At the HSE06 (partly with r2SCAN force constants) + T-matrix and Boltzmann transport level, Zr replacing C (Zr_C) in 3C-SiC (F4̄3m) (q = 0, Zr displaced into an interstitial–vacancy-like geometry, n_def = 1 × 10²⁰ cm⁻³) (remark: the same calculation in r2SCAN missed its lab check; from a small supercell, whose images affect the defect strongly) shows an average phonon-defect scattering rate at 2 THz of 2.3 ns⁻¹, an average phonon-defect scattering rate at 3 THz of 160 ns⁻¹, an average phonon-defect scattering rate at 4 THz of 150 ns⁻¹, an average phonon-defect scattering rate at 6 THz of 120 ns⁻¹, an average phonon-defect scattering rate at 8 THz of 240 ns⁻¹ and an average phonon-defect scattering rate at 12 THz of 180 ns⁻¹. At the HSE06 (partly with r2SCAN force constants) + T-matrix and Boltzmann transport level, Ti at a substitutional site (Ti_Si) in Si-I (charge q = 0, n_def = 1×10²⁰ cm⁻³) (remark: the same calculation in r2SCAN missed its lab check; from a small supercell, whose images affect the defect strongly) shows an average phonon-defect scattering rate at 1 THz of 0.38 ns⁻¹, an average phonon-defect scattering rate at 1.5 THz of 2.3 ns⁻¹, an average phonon-defect scattering rate at 2 THz of 10 ns⁻¹, an average phonon-defect scattering rate at 3 THz of 290 ns⁻¹, an average phonon-defect scattering rate at 4 THz of 210 ns⁻¹ and an average phonon-defect scattering rate at 6 THz of 130 ns⁻¹. According to HSE06 (partly with r2SCAN force constants) + T-matrix and Boltzmann transport, Hf replacing Zn (Hf_Zn) in wurtzite ZnO (P6₃mc) (q = +2, n_def = 1 × 10²⁰ cm⁻³, no scattering by free carriers) (remark: the same calculation in r2SCAN missed its lab check on dopants that give free carriers; the defect's scattering is probably a little low; the change in the bonds probably reaches beyond the atoms calculated; the longest shear waves are probably too slow) has an average phonon-defect scattering rate at 0.5 THz of 0.46 ns⁻¹ and an average phonon-defect scattering rate at 1 THz of 8.0 ns⁻¹. According to HSE06 (partly with r2SCAN force constants) + T-matrix and Boltzmann transport, Te on C's site in C (Fd-3m) (charge -1, 1 unpaired electron, Te relaxed off the site, no free-carrier scattering, 1e20 defects/cm³) (remark: the same calculation in r2SCAN missed its lab check on dopants that give free carriers; leaves out scattering by the defect's spin or reorientation; from a small supercell, whose images affect the defect strongly) has an average phonon-defect scattering rate at 4 THz of 11 ns⁻¹, an average phonon-defect scattering rate at 6 THz of 340 ns⁻¹, an average phonon-defect scattering rate at 8 THz of 630 ns⁻¹, an average phonon-defect scattering rate at 12 THz of 150 ns⁻¹, an average phonon-defect scattering rate at 16 THz of 210 ns⁻¹ and an average phonon-defect scattering rate at 24 THz of 200 ns⁻¹. At the r2SCAN + T-matrix and Boltzmann transport level, Er replacing Ga (Er_Ga) in beta-Ga₂O₃ (neutral defects on octahedrally coordinated Ga sites at 1×10²⁰ cm⁻³) (remark: this method missed its lab check) shows an average phonon-defect scattering rate at 1.5 THz of 7.3 ns⁻¹, an average phonon-defect scattering rate at 2 THz of 120 ns⁻¹, an average phonon-defect scattering rate at 3 THz of 98 ns⁻¹, an average phonon-defect scattering rate at 4 THz of 62 ns⁻¹ and an average phonon-defect scattering rate at 6 THz of 54 ns⁻¹. At the PBEsol (partly with r2SCAN force constants) + T-matrix and Boltzmann transport level, W replacing In (W_In) in ZnInGaO₄ (R3m) (ordered cell, defect charge +3, defect density 1e20 cm⁻³, scattering by free carriers not included) (remark: the same calculation in r2SCAN missed its lab check on dopants that give free carriers; the defect's scattering is probably a little low; the change in the bonds probably reaches beyond the atoms calculated; the real, disordered material conducts heat much less well) shows an average phonon-defect scattering rate at 0.5 THz of 0.17 ns⁻¹, an average phonon-defect scattering rate at 1 THz of 2.8 ns⁻¹, an average phonon-defect scattering rate at 1.5 THz of 110 ns⁻¹, an average phonon-defect scattering rate at 2 THz of 190 ns⁻¹, an average phonon-defect scattering rate at 3 THz of 95 ns⁻¹ and an average phonon-defect scattering rate at 4 THz of 130 ns⁻¹. At the r2SCAN + T-matrix and Boltzmann transport level, Zn replacing In (Zn_In) in zinc-blende InAs (F4̄3m) (q = -1, n_def = 1 × 10²⁰ cm⁻³, no scattering by free carriers) (remark: this method missed its lab check on dopants that give free carriers; the defect's scattering is probably a little low; the change in the bonds probably reaches beyond the atoms calculated; the host's gap nearly or wholly closes in this functional) shows an average phonon-defect scattering rate at 0.5 THz of 0.021 ns⁻¹, an average phonon-defect scattering rate at 1 THz of 0.63 ns⁻¹, an average phonon-defect scattering rate at 1.5 THz of 11 ns⁻¹ and an average phonon-defect scattering rate at 2 THz of 22 ns⁻¹. At the r2SCAN + T-matrix and Boltzmann transport level, F replacing P (F_P) in zinc-blende BP (F4̄3m) (q = +1, spin 1/2, with off-center relaxation of F, defects at 1×10²⁶ m⁻³, phonon-electron scattering omitted) (remark: this method missed its lab check on dopants that give free carriers; leaves out scattering by the defect's spin or reorientation) shows an average phonon-defect scattering rate at 1.5 THz of 0.33 ns⁻¹, an average phonon-defect scattering rate at 2 THz of 1.1 ns⁻¹, an average phonon-defect scattering rate at 3 THz of 8.6 ns⁻¹, an average phonon-defect scattering rate at 4 THz of 160 ns⁻¹, an average phonon-defect scattering rate at 6 THz of 110 ns⁻¹ and an average phonon-defect scattering rate at 8 THz of 150 ns⁻¹. At the PBEsol (partly with r2SCAN force constants) + T-matrix and Boltzmann transport level, the Li interstitial (Liᵢ) in alpha-Al₂O₃ (R3̄c) (q = +1, n_def = 1 × 10²⁰ cm⁻³, no scattering by free carriers) (remark: the same calculation in r2SCAN missed its lab check on dopants that give free carriers; the defect's scattering is probably a little low) shows an average phonon-defect scattering rate at 2 THz of 0.11 ns⁻¹, an average phonon-defect scattering rate at 3 THz of 0.57 ns⁻¹, an average phonon-defect scattering rate at 4 THz of 1.9 ns⁻¹, an average phonon-defect scattering rate at 6 THz of 19 ns⁻¹, an average phonon-defect scattering rate at 8 THz of 75 ns⁻¹ and an average phonon-defect scattering rate at 12 THz of 110 ns⁻¹. According to PBEsol (partly with r2SCAN force constants) + T-matrix and Boltzmann transport, Mn replacing Ge (Mn_Ge) in zinc-blende GeSi (chemically ordered model, uncharged defects at 1E20/cm³, 3 unpaired e⁻ per defect) (remark: the same calculation in r2SCAN missed its lab check; leaves out scattering by the defect's spin or reorientation; rough, as its electronic state depends on the k-points; the real, disordered material conducts heat much less well) has an average phonon-defect scattering rate at 0.5 THz of 0.86 ns⁻¹, an average phonon-defect scattering rate at 1 THz of 48 ns⁻¹, an average phonon-defect scattering rate at 1.5 THz of 300 ns⁻¹, an average phonon-defect scattering rate at 2 THz of 72 ns⁻¹, an average phonon-defect scattering rate at 3 THz of 83 ns⁻¹ and an average phonon-defect scattering rate at 4 THz of 77 ns⁻¹. At the r2SCAN + T-matrix and Boltzmann transport level, Cl replacing As (Cl_As) in zinc-blende GaAs (F4̄3m) (q = +2, n_def = 1 × 10²⁰ cm⁻³, no scattering by free carriers) (remark: this method missed its lab check on dopants that give free carriers; the defect's scattering is probably a little low; rough, as a distortion around the defect is nearly unstable) shows an average phonon-defect scattering rate at 0.5 THz of 0.18 ns⁻¹, an average phonon-defect scattering rate at 1 THz of 4.8 ns⁻¹, an average phonon-defect scattering rate at 1.5 THz of 120 ns⁻¹, an average phonon-defect scattering rate at 2 THz of 39 ns⁻¹, an average phonon-defect scattering rate at 3 THz of 78 ns⁻¹ and an average phonon-defect scattering rate at 4 THz of 140 ns⁻¹. According to r2SCAN + T-matrix and Boltzmann transport, F replacing N (F_N) in BN (F4̄3m) (charge q = 0, n_def = 1×10²⁰ cm⁻³) (remark: this method missed its lab check; rough, as a distortion around the defect is nearly unstable) has an average phonon-defect scattering rate at 3 THz of 1.9 ns⁻¹, an average phonon-defect scattering rate at 4 THz of 18 ns⁻¹, an average phonon-defect scattering rate at 6 THz of 77 ns⁻¹, an average phonon-defect scattering rate at 8 THz of 150 ns⁻¹, an average phonon-defect scattering rate at 12 THz of 82 ns⁻¹ and an average phonon-defect scattering rate at 16 THz of 140 ns⁻¹.